Formula & Case & Theory & Result \\
\hline
H-covered C(110) diamond & reaction CH3(g) + H* → CH4(g) (abstraction by a radical) at a surface C atom, 1.07 nm² supercell & r2SCAN+rVV10 & R(C-H) in the transition-state geometry, new bond 1.47 Å; TS bond length of the C–H bond that is cleaved 1.29 Å; lower bound on the imaginary frequency of the transition state 1504 cm^-1 \\
(110)-oriented GaAs with an otherwise clean surface and +1.5% in-plane biaxial strain & reaction CH3* + H* → CH4(g) (recombinative desorption) at two bonded surface atoms (Ga-CH3 and As-H), 1.39 nm² supercell & r2SCAN+rVV10 & R(C-H) in the transition-state geometry, new bond 1.58 Å; TS bond length of the Ga–C bond that is cleaved 2.13 Å; TS bond length of the As–H bond that is cleaved 1.83 Å; lower bound on the imaginary frequency of the transition state 1141 cm^-1 \\